Computed values

crystal  case  theory  remark  force on the projectile [eV/Å]  distance from the projectile to the nearest F atom [Å]  depth of the projectile (below the host's highest atom, negative above it) [Å]
hydroxylated monoclinic HfO2(001), with 7.6 bridging OH per nm², after adding 7.6 HF per nm²  one impact of a neutral 50 eV Ar atom, incident along the normal, aimed at a point 0.1 Å from the highest Hf atom, on a line that passes 0.70 Å from F at the top and 1.99 Å from H at the top, slab at 0 K, at the moment of the greatest force on the projectile  r²SCAN molecular dynamics  one trajectory, not a mean  39.6  1.42  -0.93